Calculated properties

compound & case & theory & mean N–N distance (defect N to 3 neighbours) [Å] \\
\hline
AlN & N$_\text{Al}$, Cs geometry, charge q = +1 & HSE06 at r²SCAN's lattice & 1.448 \\